Simulation summary

* tetragonal Hf2MoIn (110) (No. 123), 7.2-Å-thick slab: r²SCAN average DOS within approximately ±0.2 eV of the Fermi level 1.020 states/eV per atom
* trigonal BaMgBiH (No. 156): r²SCAN hole effective mass mh* harmonically averaged over directions 0.608 m0
* tetragonal Ta5W4Cu (110) (No. 123), 6.8-Å-thick slab: HSE average DOS within approximately ±0.2 eV of the Fermi level 0.738 states/eV per atom
* orthorhombic Fe2Pd6Cu (100) (No. 69), 7.8-Å-thick slab: GGA-PBEsol average DOS within approximately ±0.2 eV of the Fermi level 0.726 states/eV per atom, spin polarisation near the Fermi level -47.95 %, maximum local spin moment 3.286 Bohr magnetons
* tetragonal ordered CdSn0.5Ge0.5As2 (100) (No. 82), 9.0-Å-thick slab: r²SCAN electron affinity (EA) 4.2 eV
* monoclinic In3Ga3P5As (No. 6), Ge on the Ga site (Ge_Ga) (site 1 of 3), 1 in every 6 substituted: GGA-PBEsol energy of substitution 1.2 eV
* trigonal TaNb3V2C3 (No. 156), neutral vacancy on the Nb sublattice (v_Nb) (site 2 of 3), 36-atom supercell, elemental reference states: HSE (remark: doubtful: it includes the strain energy of another functional's geometry) E_f 5.1 eV
* trigonal TaSn4S6Se4 (No. 156), As on the S site (As_S) (site 6 of 6), 1 in every 18 substituted: r2SCAN+D3(BJ) energy of substitution 2.1 eV
* orthorhombic Sc4PAsBiSb (No. 74): r²SCAN formation energy -1.3 eV/atom
* A15 Nb3Si, Ni on the Nb site (Ni_Nb), 1 in every 24 substituted: DFT-LDA (remark: doubtful: it includes the strain energy of another functional's geometry) energy of substitution -0.1 eV
* Y3MnAl3Si2 (P-62m), (10-10) surface, 11.8 Å film: HSE03 (remark: not the ground state; doubtful: it includes the strain energy of another functional's geometry) γ_surf 1.4 J m-2
* cubic LiZrAu4 (No. 216): DFT-LDA (remark: doubtful: it includes the strain energy of another functional's geometry) formation energy -0.2 eV/atom